DFT results

Formula & Case & Functional & Mean separation of the defect's nitrogen atom from 4 neighbouring hafnium atoms [Å] \\
\hline
monoclinic hafnium oxide & N_O, charge state -1, 4-fold coordinated O site, C1 symmetry & HSE06 at r2SCAN's lattice & 2.134 \\